Computed values

Q: What does ωB97X-D3(BJ) give for the transition state of the gas-phase protolysis Ir(Me-amd)(CO)2 + HCOOH → Ir(HCOO)(CO)2 + HMe-amd (singlet path; HMe-amd: N,N'-dimethylacetamidine, Me-amd: N,N'-dimethylacetamidinate)?
A: The Ir···N separation in the bond undergoing cleavage is 2.14 Å, the Mayer bond order of the scissile iridium–nitrogen bond is 0.77, the H···O separation in the bond undergoing cleavage is 1.46 Å, the Mayer bond order of the scissile hydrogen–oxygen bond is 0.32, the incipient Ir–O bond distance is 2.44 Å and the Mayer's bond order for the nascent iridium-oxygen bond is 0.18.

Task: estimate the r2SCAN result for a pair made of Zr on the Ga site and Be on the Ga site in β-gallium oxide (C2/m, No. 12) (charge state 0, at two Ga sites coordinated by 4 O at 1.84–1.87 Å and 6 O at 1.94–2.08 Å, respectively) (remark: such values missed their lab check).
Answer: initial-state O 1s core-level shift ΔEB with respect to the perfect crystal for the atom at 3.2 Å from the defect centre 0.10 eV and initial-state O 1s core-level shift ΔEB with respect to the perfect crystal for the atom at 3.8 Å from the defect centre -0.03 eV